Computed values

clean (010)-oriented NiSi surface (Pnma convention, b shorter than a and c), surface Si atom (bonded to 4 Ni and Si, and to Cl and Mo of the adsorbate; 0.2 Å above the adsorbate-free surface's top heavy atom) beside intact adsorbed MoOCl4, coverage 0.89 per nm² by r2SCAN ΔSCF on r2SCAN+rVV10 geometries (remark: its lab check passed, but had no case like this; the thin slab distorts; the surface is metastable, as it has a lower form; at best metastable, as a reacted form is lower) -> silicon 2p3/2 electron binding energy below the Fermi level after calibration against a single experimental peak 99.81 eV, E_B(Si 2p3/2) − E_B(substrate Si 2p3/2) 0.24 eV, Si 2p3/2 CLS in the initial-state approximation, relative to the substrate peak 0.21 eV, Si 2p3/2 core-level shift from the substrate line (final-state part only) 0.03 eV
gas-phase reaction MoI4 + H2 → MoHI3 + HI by ωB97M(2)//PBE0-D3(BJ) (remark: not checked against measurements) -> ΔrH(298 K) 133.3 kJ/mol
CF₄ adsorbed on the amorphous InGaZnO₄ surface carrying 6.9 OH per square nanometre, coverage 0.86 per nm², intact by r2SCAN+rVV10 (remark: one small patch, and a learned potential made the glass; the surface is metastable, as it has a lower form) -> net Bader charge of the adsorbate -0.03 e, vacuum level shift ΔE_vac due to adsorption -0.04 eV
bare Ru(0001), reaction Ru(tmm)(CO)3 → Ru(tmm)(CO)2* + CO* (Ru(tmm)(CO)3 = tricarbonyl(trimethylenemethane)ruthenium) at a full inhibitor layer of acetic acid (bound by AcOH → C2H3O2* + ½ H2; 7.6 per nm²), less one molecule per cell,, 1.57 nm² cell by rev-vdW-DF2//r2SCAN+rVV10 (remark: not checked against measurements; from a constrained structure, not a true saddle; the inhibitors move aside, over an unknown barrier) -> saddle-point energy relative to the isolated reactants 2.81 eV, ΔE‡ (from the adsorbed state) 3.13 eV, transition-state destabilization by the inhibitor (positive if raised), inhibited minus uninhibited surface at their respective best sites 6.15 eV